Calculated properties

According to RPBE//rev-vdW-DF2, the reaction CHCHCHCH* + O* → CHCHCHC* + OH* on Mo(110) has an activation energy E_a (reference: reactants adsorbed separately) of 1.28 eV.
According to r2SCAN+rVV10//rev-vdW-DF2, the reaction Ru(C2H5)Cp(CO)2* + O* → Ru(cyclo[CCHCHCHCH])(C2H5)(CO)2* + OH* on Ru(0001) precovered with 7.5 O per nm² (surface cell area 1.59 nm²) (remark: the same calculation in rev-vdW-DF2 missed its lab check on clean surfaces' barriers; an adsorbed state may be short-lived; a lower minimum lies just before the saddle) has an activation energy E_a (reference: reactants adsorbed separately) of 0.53 eV.
According to RPBE//rev-vdW-DF2, the reaction CCHCH2CCCH2CH2CHO* + O* → CCHCH2CCCH2CH2CO* + OH* on the Ir(211) surface has an activation energy E_a (reference: reactants adsorbed separately) of 1.58 eV.
According to r2SCAN+rVV10//rev-vdW-DF2, Rh(acac)2(ad) + O(ad) → Rh(CH3C(O)CHC(CH2)O)(acac)(ad) + OH(ad) on the (211) face of rhodium (acac: acetylacetonate) (remark: the same calculation in rev-vdW-DF2 missed its lab check; the barrier may be too low, as DFT didn't follow the whole path; the slab's lower magnetic state isn't used) has an activation energy E_a (reference: reactants adsorbed separately) of 1.15 eV.